First-principles data

| Crystal | Space group | Case | Method | Remark | Result |
|---|---|---|---|---|---|
| C on O's site with added H near the interface of amorphous SiO2 on amorphous InGaZnO4 (model 2) | - | 1.9 angstroms inside the InGaZnO4 (amorphous) from interface 1 | TASK | one site in one model; a metastable level in HSE06; the glass itself may hold the carrier; the same calculation in HSE06 missed its lab check | transition level above valence band of amorphous InGaZnO4 (+2/+1) 0.71 eV |
| fluorinated monoclinic ZrO2(-111), with 18.0 F per nm² | - | band of the Zr-F stretch of F bonded to two Zr (mixed with the antisymmetric Zr-F stretch of F bonded to three Zr; the higher in wavenumber of 2 such; 8 modes per cell), 1.3 nm² cell | r²SCAN+rVV10 | not checked against measurements; less sure, as it couples to atoms that were held | infrared intensity (per cell, field normal to the surface) 63 km/mol |
| H-terminated Si(100)-(2×1) (one H per dimer atom) | - | Cl atom (bonded to Si of the surface) of adsorbed atomic Cl, at a coverage of 0.85/nm² | r²SCAN+rVV10 | a bond of the surface opens | bond length Cl-Si (to the surface) 2.08 Å; height above the adsorbate-free surface's top heavy atom 1.9 Å |
| W | Pm-3n | interstitial helium (He_i) diffusion, in a 1 bar helium atmosphere, treated as a dilute solid solution with no compound phases | PBEsol + harmonic transition-state theory on rescaled r²SCAN geometries and vibrations | not checked against measurements; rough, as the barrier is comparable to kT | log10 of the permeability in atoms/(m s) (100 °C) -59.1; log10 of the permeability in atoms/(m s) (400 °C) -25.6; log10 of the permeability in atoms/(m s) (800 °C) -10.0 |
| additional O atom in a-Mo36Si18N46 | - | in one cell, at the highest saddle of the easiest endless path, with nearby atoms Si 1.61, Mo 1.89, N 2.22 Å away, without zero-point energy | RPBE on rescaled r²SCAN geometries | not checked against measurements; for H in metallic glasses such barriers are mostly above the measured ones; a learned potential made the glass | activation energy of permeation (per atom, from triplet O2 gas) -0.25 eV; activation energy of diffusion 2.43 eV |
| borosilicate glass with four B to 15 Si (modelled as Si30B8O72) | - | one NH3 molecule, at one cell's bottleneck, in a ring of 7 Si and 7 O atoms, centred 1.27 Å from the nearest atom of the undisturbed glass, closest contact H to O 1.86 Å | rev-vdW-DF2 on r²SCAN+rVV10 geometries | not checked against measurements; the glass is a bond-switching model; a lower path may be missing | barrier to permeation (highest point of the easiest path through the glass, relative to the free gas) 0.78 eV; barrier to diffusion (highest point of the easiest path through the glass, relative to the lowest site) 1.80 eV |
| zinc-blende AlP | - | gold interstitial (Au_i) | HSE06 | - | distance from the Au atom to its nearest neighbour, P (charge +1) 2.40 Å; distance from the Au atom to its nearest neighbour, Al (charge 0) 2.44 Å; distance from the Au atom to its nearest neighbour, Al (charge -1) 2.42 Å |
| a-Al2SiO5 | - | reaction Al-O + NH3 → Al-NH2 + H-O of one molecule with one Al-O bond, scission of a representative 1.8 Å bond, with 4 O around the attacked aluminum and 3 Al around the leaving oxygen, whose other bonds lie 123° and 127° from it | transition-state theory on r²SCAN+rVV10 | not checked against measurements; a learned potential made the glass; other bonds change too; the search is unsure in glasses with a metal; the attacked bond doesn't fully break; no tunnelling or back reaction | log10 of the rate per bond in s⁻¹ (in equilibrium with the gas at 1 bar, 400 °C) -18.0; log10 of the rate per bond in s⁻¹ (in equilibrium with the gas at 1 bar, 900 °C) -8.5 |
| α-Al2O3 | - | calcium-fluorine pair (Ca_Al–F_O), charge -1, spin 1/2, about C1 symmetry, nucleus: Al with 5 O at 1.83 to 2.03 Å, with the most spin | HSE06 | this charge is never the stable one; the isotropic part lacks core polarization | principal ²⁷Al hyperfine value (smallest in size) 733 MHz; principal ²⁷Al hyperfine value (middle in size) 734 MHz; principal ²⁷Al hyperfine value (largest in size) 823 MHz |
| a Si dangling bond (backed by three Si) near the interface of SiO2 on Si(001) (model 3) | - | 0.8 Å into the Si from interface 2, total charge 0, reaction: Si• + HF → Si-F + H | HSE06 | one path at one site in one model; the released atom ends up bonded, not free; the products have a lower arrangement; not checked against measurements | energy of the final state relative to the neutral dangling bond alone and HF in the gas -0.22 eV |
| hydroxylated monoclinic HfO2(-111), with 2.3 terminal OH and 2.3 bridging OH per nm² | - | band of the umbrella of CH3 bonded to S (one mode per cell) at the reacting site after the step OH* + MeSO3H → O3SMe* + H2O, 1.3 nm² cell | r²SCAN+rVV10 | not checked against measurements; the product may have lower forms | infrared intensity (per cell, field normal to the surface) 14 km/mol |
| gas-phase adduct of MoI4 with H2O preceding oxidative addition to form MoH(OH)I4 | - | triplet state | PBE0-D3(BJ)//ωB97X-D3(BJ) | not checked against measurements | enthalpy at 298 K relative to the separated reactants -45.3 kJ/mol |
| reaction AlH(CH3)2* → Al(CH3)2* + H* on Al-terminated γ-TiAl(110) precovered with 17.5 Al per nm² | - | A = 1.37 nm² | harmonic transition-state theory on optB88-vdW//rev-vdW-DF2 | the same calculation in rev-vdW-DF2 missed its lab check on clean surfaces' barriers; an adsorbed state may be short-lived | log10 of the forward rate constant in s⁻¹ (200 °C) 8.5; log10 of the forward rate constant in s⁻¹ (300 °C) 9.4; log10 of the forward rate constant in s⁻¹ (400 °C) 10.1; log10 of the backward rate constant in s⁻¹ (300 °C, per site at unit coverages) 11.4 |
| reaction Rh(cod)(Cp)* + O* → Rh(cyclo[CCH2CH2CHCHCH2CH2CH])(Cp)* + OH* on Rh(211) precovered with 7.9 O per nm² | - | 1.78 nm² cell, cod: 1,5-cyclooctadiene | optB88-vdW//rev-vdW-DF2 | the same calculation in rev-vdW-DF2 missed its lab check on clean surfaces' barriers; the barrier may be too high, as the path starts above the reactants' lowest state; the surface itself rearranges; the layer rearranges into a higher form than its reference, and a lower one may exist; the clean surface's cell may differ in width | energy of the transition state less that on the clean surface, both relative to the gas 3.31 eV |
| a-InGaZnO (In:Ga:Zn = 3:2:1) | - | In atom (bonded to 6 O; 3.03 Å from the defect) at interstitial H (charge +1; as a hydroxyl; nearest metals In at 2.5 Å, Zn at 2.5 Å, Zn at 2.8 Å, In at 2.9 Å and In at 3.0 Å) | HSE06 on r²SCAN geometries | such values missed their lab check, which had only other elements; a learned potential made the glass | quadrupole coupling C_Q of ¹¹⁵In 220 MHz |
| 2H-MoS2 | P63/mmc | Nb on Mo's site next to P on S's site, 2H polytype, at the measured lattice, charge 0, atom: Nb with 5 S at 2.44 to 2.45 Å and 1 P at 2.46 Å, part of the defect | r²SCAN ΔSCF | such values missed their lab check, which had only other elements | core-level Nb 3d binding-energy shift (relative to Nb on Mo's site at charge -1) 0.03 eV; initial-state part of the Nb 3d shift (relative to Nb on Mo's site at charge -1) 0.14 eV; final-state (screening) part of the Nb 3d shift (relative to Nb on Mo's site at charge -1) -0.11 eV |
| pair of neutral La and Pb atoms in vacuum | - | lowest state found, E(AB) − E(A) − E(B) | scalar-relativistic Hartree-Fock | not checked against measurements | interaction energy (0.9 Å apart) 615.8 eV; interaction energy (1 Å apart) 394.1 eV; interaction energy (1.1 Å apart) 258.3 eV |
| H interstitial in the interfacial region of amorphous SiO2 on the (010) surface of β-Ga2O3 | - | 2.1 Å into the β-Ga2O3 from interface 2, bonded to 1 O at charge +1, bonded to 1 O at charge -1 | r²SCAN | one site in one model; one charge is only metastable; the H stays a proton, with its electrons on the stack's own atoms; the same calculation in HSE06 missed its lab check | transition level above valence band of β-Ga2O3 (+1/-1) 3.44 eV |
| 2H-AlN | - | aluminum-site lithium (Li_Al) | DD-RSH-CAM | - | transition level above valence band (+4/+1) 0.70 eV; transition level below conduction band (+4/+1) 5.69 eV; transition level above valence band (+1/0) 1.08 eV; transition level below conduction band (+1/0) 5.31 eV |
| interstitial Zn in amorphous Ru72B28 | - | atom relaxed after insertion at the largest voids, unweighted mean over sites | r²SCAN | not checked against measurements; a learned potential made the glass | solution energy (against bulk Zn) 0.77 eV |
| Mo | Im-3m | cleavage through a sheet of Pb on Mo sites in the (100) plane, 2.52 Pb per nm² or 1 per 4 primitive cells of the plane, neutral cell, cut between atomic planes 1.58 Å apart | r²SCAN | not checked against measurements; r2SCAN probably overstates the clean faces' magnetism | relaxed work of separation (both faces together) 5.09 J/m² |
| bixbyite In2O3 | - | carbon-titanium pair (C_O–Ti_In), charge +2, C1 symmetry, atom: the defect's C, with 1 O, 1 Ti and 2 In as neighbours | r²SCAN | - | single-atom (Einstein) wavenumber (stiffest axis, with all other atoms held) 812 cm-1; single-atom (Einstein) wavenumber (middle axis, with all other atoms held) 611 cm-1; single-atom (Einstein) wavenumber (softest axis, with all other atoms held) 313 cm-1 |
| reaction of the OH⁻ anion with In(OH)2(H2O)–AsH2 (model compound for InAs) that cleaves the In–As linkage in water | - | hydrolytic pathway, 1 M etchant, 6 added explicit waters | ωB97M-V/SMD//B3LYP-D4 | this method missed its lab check; the change with temperature is unreliable; the metal has fewer neighbors than in many solids, so may react far more easily than its film; the metal may hold too few waters; ωB97M-V's barriers on metals are below measured ones | Gibbs energy barrier at 80 °C (largest rise from the reactants or any minimum reached first) 103.2 kJ/mol; log10 of the Eyring rate per bond in s⁻¹ (80 °C, 1 mol/L of etchant) -2.4 |
| cubic diamond (C) | - | nitrogen interstitial (N_i), total spin moment of 0 μB in the +1 charge state and 1 μB in the 0 charge state | DD-r²SCAN | - | mass-weighted displacement ΔQ between the charge states (+1/0) 0.36 amu^½ Å; largest displacement of an atom between the charge states (+1/0) 0.03 Å |